Computed values

[r2SCAN+rVV10//rev-vdW-DF2] the reaction H2* → 2 H* on Ni-terminated δ-Ni2Si(100) (axes b < a < c) (remark: the same calculation in rev-vdW-DF2 missed its lab check): activation barrier relative to the adsorbed reactant = 0.41 eV, ETS − E(gas-phase reactant) = -0.32 eV
[r2SCAN+rVV10//rev-vdW-DF2] CH3NCH2* → CH3NCH* + H* on Ir(111) (remark: the same calculation in rev-vdW-DF2 missed its lab check): activation barrier relative to the adsorbed reactant = 0.72 eV, ETS − E(gas-phase reactant) = -1.55 eV
[HSE06] GeAsSe in Pnna, Cl on Se's site (remark: a charge may not be stable; this method missed its lab check on levels): ZPL for capture of a valence-band hole (initial charge state 0) = 1.56 eV, relaxation energy for hole capture in charge state 0 = 0.62 eV, average phonon energy for hole capture in charge state 0 = 15 meV, S (Huang–Rhys, lower bound) for h⁺ capture at q = 0 = 40.1, ΔEb (classical, nonradiative hole capture, q = 0) = 0.35 eV, peak emission energy Eem for hole capture at charge 0 (if radiative) = 0.94 eV
[HSE06-D3(BJ)//r2SCAN+rVV10] β-Si3N4 (0001) surface with NH2 and NH densities of 6.0 and 6.0 nm⁻², respectively, reaction N-H* + Si(nPr)(OMe)3 → N-Si(nPr)(OMe)2* + MeOH (first ligand exchange), A = 1.50 nm² per surface cell (remark: not checked against measurements): reactant adsorption energy (negative if bound) = -0.82 eV, energy of the separated products relative to the separated reactants = -0.19 eV, E_rxn at the most stable site found (separated products vs. separated reactants) = -0.30 eV, product-complex energy relative to the separated reactants (products adsorbed, not yet desorbed) = -0.67 eV, E_des of the gaseous product = 0.48 eV
[rev-vdW-DF2] PFO* → PF* + O* on Rh(211) (remark: not checked against measurements): ΔrE for separately adsorbed species = -0.46 eV
[transition-state theory on RPBE//r2SCAN+rVV10] α-cristobalite SiO2(101) with 4.9 single Si-OH groups per nm², reaction O-SiMe2(NMe2)* + H2O2 → O-SiMe2(OOH)* + HNMe2 (co-reactant's ligand exchange; following O-H* + SiMe2(NMe2)2 → O-SiMe2(NMe2)* + HNMe2; the grafted Si is bonded to one O of the surface), A = 1.63 nm² per surface cell (remark: r2SCAN+rVV10 missed its lab check on barriers; a higher saddle may lie on the way; a lower path may exist): log10 k_ads→TS (k in s⁻¹) at 100 °C = -3.6, log10 k_ads→TS (k in s⁻¹) at 200 °C = -0.2, log10 k_ads→TS (k in s⁻¹) at 300 °C = 2.0, log10 k_ads→TS (k in s⁻¹) at 400 °C = 3.6
[DD-PBE0] F_O in a-InGaZnO4 (cooling rate 270 K/ps), O site with Ga–O = 1.89 Å and Zn–O = 2.04, 2.04, 2.10 Å before defect formation (remark: a learned potential made the glass; not checked against measurements; one site in one model; may include the glass's own relaxation; includes a lasting rearrangement of the glass): (-1/+1) defect level below the bottom of the conduction band = -0.26 eV
[PBEsol] bcc W(110) / C2/m CuAl(010) junction, stack given from the bottom upwards, 19:2 matched surface cells, coherency strain up to 0.4%, azimuthal misorientation 2° between successive crystals' close-packed rows (remark: the same calculation in r2SCAN missed its lab check; an idealized interface): adhesion work of CuAl atop W = 3.93 J m-2
[rev-vdW-DF2//r2SCAN+rVV10] bare Ru(0001), tetraisopropoxohafnium adsorbed on a full inhibitor layer of butanethiol (bound by BuSH → C4H9S* + ½ H2; 5.7 per nm²), less one molecule per cell,, 1.57 nm² cell (remark: not checked against measurements): molecular ΔE_ads (negative for binding) = -0.85 eV
[RPBE//r2SCAN+rVV10] otherwise H-passivated Si(001)-2×1 surface, reaction Si3H8(g) → SiH(SiH3)2* + H* (dissociative adsorption) at the two atoms of one dimer (bare Si and bare Si), A = 2.36 nm² per surface cell (remark: r2SCAN+rVV10 missed its lab check on barriers): Ea from the adsorbed state = 0.17 eV, TS energy vs. separated reactants = 0.36 eV, ΔE‡_rev = 2.05 eV, overall reaction barrier, maximum energy rise from any state to a subsequent state = 0.36 eV
[r2SCAN+rVV10] initially bare Pt(111), after adsorbing 3.7 Br per nm², 0.80 nm² cell (remark: r2SCAN+rVV10's magnetism here may be an artefact): Bader charge averaged over added bromine atoms that occupy fcc hollow sites and bind 3 Pt each = -0.19 e, average distance between an added Br atom in an fcc hollow and its 3 bonded Pt neighbors = 2.606 Å
[RPBE//rev-vdW-DF2] *Co(CH2CHCH2)(CO)3 + *H → *Co(CO)3 + *CH3CHCH2 on the mixed Co/Si-terminated CoSi(100) surface (remark: this method puts whole depositions too far uphill): ΔrE for separately adsorbed species = -2.16 eV
[ωB97M-V/SMD//B3LYP-D4 with 12 explicit outer waters and a learned potential's vibrations] aqueous conversion of [Sn(C2H8NO)(OH)(H2O)2]²⁺ (seesaw, singlet, ligand bound by 1 alcohol OH, protonated at amine N and coordinated alcohol O) to [Sn(C2H7NO)(H2O)3]²⁺ (square pyramidal, singlet, ligand bound by 1 alcohol OH and 1 amine N, protonated at coordinated alcohol O), balanced by liquid water; ligand, in any protonation state: ethanolamine (remark: not checked against measurements; unsure by about 10 kJ/mol): standard Gibbs energy change (ΔG°, 25 °C) = 22.0 kJ mol⁻¹
[PBE0-D3(BJ)//ωB97X-D3(BJ)] gas-phase dissociative electron attachment e⁻ + WO2(OiPr)2 → WO2(OiPr) + OiPr⁻ (remark: not checked against measurements): thermochemical threshold at 0 K = 3.04 eV
[HSE06] disilicon dinitride oxide (Si2N2O) in Cmc21, #36, nitrogen-on-oxygen antisite (N(O)), charge 0, spin 1/2, about Cs symmetry, nucleus: N with 2 Si at 1.70 Å, part of the defect and with the most spin: site-projected net spin of p character (PAW sphere) = 0.521 electrons
[ωB97X-D3(BJ)] gaseous WHCl2, name: dichlorohydridotungsten: zero point energy (ZPE) = 0.224 eV
[RPBE//r2SCAN+rVV10] hydrogen-terminated Si(001)-2×1 surface with one germanium atom just beneath the reaction site, reaction Si3H8(g) + H* → SiH3* + Si2H6(g) (exchange with a surface group; the molecule's Si atom gives one of its own H atoms to the leaving group, and takes the surface's) at a surface Si atom, A = 2.36 nm² per surface cell (remark: not checked against measurements): reactant adsorption energy (negative if bound) = 0.44 eV, energy of the separated products relative to the separated reactants = -0.07 eV, product-complex energy relative to the separated reactants (products adsorbed, not yet desorbed) = 0.25 eV, E_des of the gaseous product = -0.32 eV
[detailed balance with unit sticking on rev-vdW-DF2] AlH(N(CH3)2)2 surface species on (110)-oriented, Al/Co-terminated CoAl (remark: this method missed its lab check on binding energies; some starts fell apart, so it may be short-lived): desorption rate constant at 200 °C, log10(k/s⁻¹) = -15.1, desorption rate constant at 300 °C, log10(k/s⁻¹) = -9.2, desorption rate constant at 400 °C, log10(k/s⁻¹) = -5.0
[HSE06 on r2SCAN+rVV10 geometries] layered hexagonal phase of AlN containing calcium at 8.33% and tantalum at 4.17% of the cation sites, constrained to stay flat, σ = 0, single SQS configuration, Al42Ca4Ta2N48 (remark: not checked against measurements): valence-band maximum relative to that of the wurtzite phase, aligned at the anions = 0.52 eV, shift of the conduction band minimum from its wurtzite-phase value, referenced to the anions = -0.36 eV
[r2SCAN+rVV10] Bi adatom on a freestanding 2H-MoTe2 monolayer (remark: not checked against measurements): energy of formation when neutral, from solid bismuth = 2.17 eV
[r2SCAN ΔSCF on r2SCAN+rVV10 geometries] Mo(110), with half a layer of O in threefold hollows (2×1), Cl atom (in Cl4Ta; bonded to Ta; one of 2 alike) of reacted TaCl5 (split into Cl4Ta (on Mo and O) and Cl (on Mo)), coverage 0.89 per nm² (remark: not checked against measurements; other products may be lower): Cl 2p3/2 core-electron binding energy (CEBE) shift, with the work function of the surface without adsorbate added, vs. the mean CEBE of the inequivalent Cl atoms attached to Ta in an isolated TaCl5 molecule = -2.47 eV, initial-state part of the Cl 2p3/2 shift (relative to Cl bonded to Ta in gaseous TaCl5, the mean over its unlike such atoms, after adding the adsorbate-free surface's work function) = -0.63 eV, final-state (screening) part of the Cl 2p3/2 shift (relative to Cl bonded to Ta in gaseous TaCl5, the mean over its unlike such atoms, after adding the adsorbate-free surface's work function) = -1.84 eV
[r2SCAN + Boltzmann transport with a constant relaxation time] LuRh2 Laves phase, at the r2SCAN equilibrium geometry (remark: this method missed its lab check on Hall coefficients for a constant mean free path): low-field Hall coefficient R0 at T = 295 K = 0.486 ×10⁻¹⁰ m³/C
[r2SCAN with a full core hole] amorphous phase of In-Ga-Zn-O with 2:1:2 cation stoichiometry, O atom (neighbours Ga at 1.93 Å (which has 5 O), Zn at 1.98 Å (5 O), Zn at 2.00 Å (4 O), In at 2.13 Å (6 O)), pristine structure from quench run 2, 1 eV line broadening, absolute energy scale set by the measured peak of ZnO (remark: not checked against measurements; a learned potential made the glass): oxygen K-edge photoabsorption cross section at peak 1 of 3 = 1.11 Mb, oxygen K-edge photoabsorption cross section at peak 2 of 3 = 0.82 Mb, O K-edge XANES peak cross-section (peak 3 of 3) = 0.69 Mb
[transition-state theory with Eckart tunneling on ωB97M-V//ωB97X-D3(BJ)] gas-phase ligand exchange Pt(MeCp)(CH3)3 + BH3 → PtH(MeCp)(CH3)2 + BH2CH3 (remark: not checked against measurements): base-10 logarithm of the high-pressure-limit probability of reaction per collision at 100 °C = -14.6, base-10 logarithm of the high-pressure-limit probability of reaction per collision at 200 °C = -12.5, base-10 logarithm of the high-pressure-limit probability of reaction per collision at 300 °C = -11.2, base-10 logarithm of the high-pressure-limit probability of reaction per collision at 400 °C = -10.3